Compound & Space group & Case & experiment & Theory & Result \\
\hline
rhombohedral BiInO$_3$ & R3c & - & - & r2SCAN & centre of the most intense infrared absorption band 239 cm-1; infrared intensity I$_{IR}$ of the strongest IR-active phonon 1836 km/mol; total infrared intensity 4668 km/mol; highest polar longitudinal optical phonon frequency 584 cm-1 \\
Ca2P2Se6 & R-3 & at 600 K & - & r2SCAN+rVV10 & median phonon group velocity (heat-carrying modes, κ$_{max}$ direction) 1.5 km/s; median τ of heat-carrying phonons along the κ$_{max}$ direction 5.0 ps \\
orthorhombic CaC$_2$ & Immm & - & CaC2 (I4/mmm): size of the birefringence 0.05 (at 589 nm); CaC2 (tetragonal, I4/mmm): refractive index 1.75 (at 589 nm, 298 K) & r2SCAN & electronic dielectric constant 3.65; ionic dielectric constant 5.18; RI 1.91; double refraction 0.252; R (below E$_g$) 0.098; electronic dipole polarizability 5.50 Å³ per formula unit \\
Sr3Ga3TaSi2O14 & P321 & - & - & r2SCAN & position of the strongest Raman peak 601 cm-1; percentage share of the strongest Raman line in the spectrum's area 22; absolute Raman scattering efficiency of the strongest line 38 ×10⁻⁹ per cm per sr; total Raman efficiency S$_{tot}$ 170 ×10⁻⁹ per cm per sr; mean optical dielectric constant 3.23 \\
Zn3TeSe2 & Cc & at 300 K & - & r2SCAN+rVV10 & cubic anharmonicity of the forces at classical thermal amplitudes as a percentage of the harmonic term 21; four-phonon share of heat-carrying phonon scattering in per cent 15; coherences' conductivity κ$_C$ as a percentage of total lattice thermal conductivity 2 \\
Sc3SnS6 & R-3 & at 600 K & - & r2SCAN & ω at 50% κ$_{ph}$ accumulation (100 nm grains) 50 cm-1; ω at 90% κ$_{ph}$ accumulation (100 nm grains) 170 cm-1 \\
triclinic RbBi$_2$Br$_7$ & P-1 & - & - & r2SCAN and r2SCAN+rVV10 & electronic dielectric constant 4.31; ionic dielectric constant 8.40; RI 2.08; double refraction 0.075; R (below E$_g$) 0.123; electronic dipole polarizability 43.8 Å³ per formula unit \\
CaSc2O4 & Pnma & - & - & r2SCAN & averaged Ca self-IFC 131 N/m; averaged Sc self-IFC 262 N/m; averaged O self-IFC 174 N/m \\